Calculated properties

Compound, Space group, Case, Method, Remark, Result
Ni9CeMg2, R-3m, "Fe replacing Ni (site 1 of 3), on 1 of 36 sublattice sites", SOGGA, doubtful, net spin magnetization integrated over the cell 7.875 Bohr magnetons
AgMgCa4, P4/mmm, -, LDA, -, D(E) averaged from about 0.4 eV below to about 0.4 eV above EF 0.928 states/eV per atom
CsO4Br, I4_1/amd, -, TM, -, calculated largest Eg near the Fermi energy 3.457 eV; calculated E_gap (HOMO-LUMO) 3.457 eV
MnCrSb2O8(010) slab, Cmmm, 9.9 Å thin film, HSE06, not the ground state, VBM depth below vacuum 7.7 eV